Computed values

Crystal & Space group & Case & Theory & Result \\
\hline
monoclinic CoIrPt4Al8 & C2/m, #12 & -2.4% isotropic strain within the (010) plane & PET-OMAD-S (machine-learned potential) & mean atomic volume 14.3 Å³/atom \\
triclinic Li2InGaSe2Te2 & P1, #1 & - & HSE06 & calculated band gap Eg 1.15 eV \\